Simulation summary

When Mg6Bi3Sb (Cm) is calculated with DFT (PBEsol), the average bond length from Sb to its 7 closest atoms is 2.971 Å and the average bond length from Bi to its 7 closest atoms is 3.012 Å.